Simulation summary

ωB97M-V//r²SCAN+rVV10 with a CCSD(T) cluster correction predicts that the reaction GeH4(g) + Cl* → GeH3* + HCl(g) (exchange with a surface group; the two bonds swap partners) at a surface Ge atom on Cl-covered Ge(110) (surface supercell of 1.36 nm²) (remark: not checked against measurements; includes the strain of a crowded layer) has an E_ads before reaction (negative = bound) of -0.21 eV and a ΔE_rxn from the separated reactants to the separated products of -0.16 eV.

r²SCAN-D4//ωB97X-D3(BJ) predicts that the gas-phase dissociative electron attachment e⁻ + ZrCl3(OEt) → ZrCl3 + OEt⁻ (remark: not checked against measurements) has a thermochemical reaction threshold ΔE(0 K) of 3.33 eV.